Within HSE, NaGeSbTe3 (space group P3m1) is found to have a calculated VBM–CBM gap of 1.15 eV.
cubic MgAuSb (space group F$\bar{4}$3m, No. 216) was studied in r²SCAN, where its calculated VBM–CBM gap equals 0.00 eV.
orthorhombic CdBe$_2$Se$_3$ (space group Fdd2, No. 43) was studied in HSE, where its calculated VBM–CBM gap equals 3.39 eV.
Within r2SCAN+U, hexagonal lanthanum oxide is found to have a calculated VBM–CBM gap of 4.23 eV. In the lab, it shows a band gap of 5.8 eV (hexagonal).
chalcopyrite CuBSe$_2$ was studied in an optimally tuned hybrid with spin-orbit coupling, where its calculated VBM–CBM gap equals 2.51 eV.
tetragonal Ag$_2$BeSnTe$_4$ (space group I$\bar{4}$2m, No. 121) was studied in HSE, where its calculated VBM–CBM gap equals 0.29 eV.
orthorhombic RbAg$_2$Cl$_3$ (space group Cmcm, No. 63) was studied in HSE, where its calculated VBM–CBM gap equals 3.54 eV.
monoclinic As$_{16}$S$_{17}$ (space group P2, No. 3) was studied in HSE06+D3, where its calculated VBM–CBM gap equals 2.15 eV.